Q: What does PBE give for Cu3 Ni3 Sn2 in Pm, no. 6 ((001) in-plane biaxial strain of -3%)?
A: The a-axis lattice constant is 4.537 Å, the lattice parameter b is 4.187 Å, the lattice constant c is 5.644 Å, the calculated density is 9.357 g/cm³, the average nearest-neighbor distance ⟨dNN⟩ is 2.582 Å and the shortest Sn–X distance (X in the first shell) is 2.619 Å.

Task: estimate the PBE result for HgZnS2 in Cm.
Answer: a-axis lattice constant 14.94 Å, lattice parameter b 4.011 Å, lattice constant c 9.696 Å, calculated density 5.878 g/cm³, average nearest-neighbor distance ⟨dNN⟩ 2.434 Å and conventional unit cell angle β 105.6 degrees

Task: estimate the PBE result for Ga1 In1 O3 in Cm, no. 8 (+1% uniaxial deformation along [010]).
Answer: a-axis lattice constant 12.82 Å, lattice parameter b 3.308 Å, lattice constant c 6.136 Å, calculated density 6.050 g/cm³, average nearest-neighbor distance ⟨dNN⟩ 1.965 Å and shortest O–X distance (X in the first shell) 1.896 Å

Q: What does PBE+D3(BJ) give for Mo1 Nb1 S4 in P-6m2, no. 187?
A: The a-axis lattice constant is 3.223 Å, the lattice constant c is 11.96 Å, the calculated density is 4.896 g/cm³, the average nearest-neighbor distance ⟨dNN⟩ is 2.432 Å, the shortest S–X distance (X in the first shell) is 2.414 Å and the first-shell S bond distance (max.) is 2.449 Å.

Task: estimate the r2SCAN result for Ir1 Pt1 W2 in Pmm2, no. 25 (+1% uniaxial deformation along [010]).
Answer: a-axis lattice constant 2.754 Å, lattice parameter b 4.516 Å, lattice constant c 4.882 Å, calculated density 20.65 g/cm³, average nearest-neighbor distance ⟨dNN⟩ 2.754 Å and shortest Ir–X distance (X in the first shell) 2.754 Å

Task: estimate the PBEsol result for Al3 In1 O6 in R3, no. 146 ((0001) in-plane biaxial strain of +2.4%).
Answer: a-axis lattice constant 5.083 Å, lattice constant c 13.13 Å, calculated density 4.947 g/cm³, average nearest-neighbor distance ⟨dNN⟩ 1.925 Å, shortest In–X distance (X in the first shell) 2.091 Å and first-shell In bond distance (max.) 2.303 Å

Task: estimate the PBE+U result for Co1 Cu1 Mn3 O6 in R-3c, no. 167.
Answer: a-axis lattice constant 9.341 Å and lattice constant c 10.25 Å

Task: estimate the r2SCAN result for N3 Sc2 Y1 in P4/mmm, no. 123.
Answer: a-axis lattice constant 3.299 Å, lattice constant c 13.92 Å, calculated density 4.840 g/cm³ and average nearest-neighbor distance ⟨dNN⟩ 2.267 Å

Q: What does PBEsol give for Hg4 Se1 Te3 in R3m, no. 160?
A: The a-axis lattice constant is 4.548 Å, the lattice constant c is 44.47 Å, the calculated density is 7.906 g/cm³, the average nearest-neighbor distance ⟨dNN⟩ is 2.760 Å, the shortest Se–X distance (X in the first shell) is 2.661 Å and the first-shell Se bond distance (max.) is 2.731 Å.

Q: What does PBEsol give for MgCdC12 in P6/mmm (at 5 GPa)?
A: The a-axis lattice constant is 4.287 Å, the lattice constant c is 9.278 Å, the calculated density is 3.158 g/cm³, the average nearest-neighbor distance ⟨dNN⟩ is 1.611 Å, the shortest Mg–X distance (X in the first shell) is 2.328 Å and the first-shell Mg bond distance (max.) is 2.328 Å.

Task: estimate the r2SCAN result for Ge1 Si2 Sn1 in P3m1, no. 156 ((11-20) in-plane biaxial strain of +1.6%).
Answer: a-axis lattice constant 4.072 Å, lattice constant c 13.77 Å, calculated density 4.216 g/cm³, average nearest-neighbor distance ⟨dNN⟩ 2.486 Å, shortest Sn–X distance (X in the first shell) 2.603 Å and first-shell Sn bond distance (max.) 2.726 Å

Task: estimate the PBE+U result for Bi2 Cd1 Gd1 in P6/mmm, no. 191.
Answer: a-axis lattice constant 13.83 Å and lattice constant c 4.443 Å